Compound; Space group; System; Method; Remark; Result
zinc-blende GaAs; F-43m; vacancy of As, charge +2, spin 1/2, about C3v symmetry, nucleus: As with 4 Ga at 2.41 to 2.48 Å, 2.41 Å from the atom with the most spin, mean of 3 alike; PBEsol on HSE06 geometries; "this charge is never the stable one; the isotropic part lacks core polarization; in a test radical the isotropic part was over 25% off the all-electron value"; "⁷⁵As isotropic hfcc -1.02 MHz; axial component T of the As-75 hyperfine tensor (A∥ = a_iso + 2T) 5.62 MHz"
anatase TiO2 with 4 Ga for Ti and 2 O vacancies in 8 formula units; -; lowest arrangement found, stress-free, space group P1; r²SCAN+rVV10; "not checked against measurements; the anatase cell is probably only metastable; the anatase cell is partly reconstructed"; "effective coordination number (ECN) of gallium 4.5; maximum Ga displacement from the ideal position 1.45 Å; maximum O displacement from the ideal position 1.38 Å"
the reaction CH3O* → CH3* + O* on Ru(10-15); -; -; RPBE//rev-vdW-DF2; not checked against measurements; ΔE_rxn (species adsorbed separately) -0.86 eV
α-cristobalite SiO2(101) with 4.9 single silanols per nm²; -; "band of the Mo-O stretch of O bonded to Mo and Si (mixed with the Si-O stretch of O bonded to Mo and Si; one mode per cell) at the reacting site before the step O-MoCl4* + H2O + H2O → O-MoCl3(OH)* + HCl + H2O (earlier: MoCl5 binds at O-H and loses Cl as HCl), 1.6 nm² cell"; rev-vdW-DF2; not checked against measurements; per-cell infrared absorption intensity for light polarized normal to the surface 350 km/mol